compound; symmetry; system; theory; remark; result; experimental value
Ni₂AlAs; Pmc2₁; (010) facet, 11.4 Å thick; optB88-vdW; doubtful: it includes the strain energy of another functional's geometry; surface energy 1.17 J/m²; -
Si (silicon); P-1; neutral single vacancy (v(Si)) (site 4 of 4), supercell size: 32 atoms; DFT-PBEsol; -; "mean outward shift of the defect site's first shell of neighbours -0.530 Å; largest shift of a host atom 1.997 Å"; -
Co₃Pt₂Cu₃; P-4m2; substitutional silver on the platinum site (Ag(Pt)) (next to 8 Co and 4 Cu), 25% Ag doping; optB88-vdW; -; "density of states within about 0.4 eV of the Fermi level 1.008 states/eV per atom; spin polarisation near the Fermi level -64.68 %; net spin moment of the cell 10.96 μB; largest spin moment on one atom 1.652 μB"; -
ZrSnSi₂O₈; Cm; -; rigid-ion Morse (force field); -; elastic Debye temperature 298.3 K; -
ReSb₄; P-1; -; DFT (r2SCAN); -; density of states within about 0.4 eV of the Fermi level 0.290 states/eV per atom; -
FeNi2Al3; P-3m1; -; DFT-PBEsol; -; formation energy -0.57 eV per atom; -
PdNiSi₂; P2₁; (100) facet, 9.0 Å thick; DFT-PBEsol; -; "mean distance to the nearest neighbour 2.351 Å; distance between the film's outermost nuclei 8.072 Å; shortest distance between two atoms 2.308 Å"; -
bcc gold; -; -; WC; -; density of states within about 0.4 eV of the Fermi level 0.277 states/eV per atom; -
rock-salt HfN; Fm-3m; (001) surface, 4.5 Å film; SevenNet-l3i5 (machine-learned potential); -; surface energy 1.35 J/m²; -
GaAsP₂; Cm; 2D form, 1-layer slab; PBE+D3(BJ); -; formation energy 0.14 eV per atom; -
Zr₃CN; R3c; neutral missing zirconium atom (v(Zr)), 30-atom simulation cell, with respect to the elemental phases; PET-OMat-S (machine-learned potential); -; formation energy 4.25 eV; -
Hg2AsI; R3m; (11-20) surface, 6.7 Å film; DFT (LDA); -; surface energy 0.19 J/m²; -
ordered ZnS₀.₆Se₀.₄; R3m; (11-20) facet, 3.9 Å thick; DFT-PBEsol; -; surface energy 0.36 J/m²; -
InGaAlSb2As; C2; -; revPBE+D3(BJ); doubtful: it includes the strain energy of another functional's geometry; energy of mixing from InGaAlSb3 and InGaAlAs3 in the Imm2 structure 12.98 meV/atom; -
CsCl-type potassium chloride; -; (110) facet, 8.1 Å thick; HSE06@PBE; -; computed smallest direct gap 5.373 eV; bulk KCl (Fm-3m): band gap 8.4 eV (direct)
ordered Cs₀.₅Li₀.₅Br; P4/nmm; neutral missing lithium atom (v(Li)), 32-atom simulation cell, with respect to the elemental phases; RPBE; doubtful: it includes the strain energy of another functional's geometry; formation energy 3.83 eV; -
TiRuO₄; Cmmm; (010) facet, 6.7 Å thick; DFT-PBE; -; "mean distance to the nearest neighbour 1.892 Å; distance between the film's outermost nuclei 6.072 Å; shortest distance between two atoms 1.826 Å"; -
Ge₃C; P3m1; (11-20) facet, 7.2 Å thick; DFT (r2SCAN); -; electron affinity 4.36 eV; -
rock-salt BaSe; Fm-3m; (001) surface, 13.1 Å film; PBEsol+SOC; -; ionization potential 4.10 eV; BaSe (cubic, Fm-3m): ionisation energy 4.7 eV (298 K, photoelectric threshold)
Cd₃ZnTeSSe₂; Cm; -; DFT (LDA); -; "mean distance from S to its 4 nearest neighbours 2.483 Å; mean distance from Te to its 4 nearest neighbours 2.690 Å"; -
GeC₃O₈; C2; substitutional boron on the carbon site (B(C)) (site 2 of 2), on 1 of 6 sublattice sites; DFT-PBEsol; -; "net spin moment of the cell 0.999 μB; largest spin moment on one atom 0.121 μB"; -
ordered WS₀.₂₅Se₁.₇₅; P3m1; neutral copper interstitial (Cuᵢ), 36-atom simulation cell, with respect to the elemental phases; PET-OMat-S (machine-learned potential); doubtful: it includes the strain energy of another functional's geometry; formation energy 1.51 eV; -
NbSb₂O₇F; Cmmm; -; SevenNet-0 (machine-learned potential); -; formation energy -1.74 eV per atom; -
Y2Ni2Ge; Immm; (100) surface, 8.2 Å film; DFT-PBEsol; -; surface energy 1.50 J/m²; -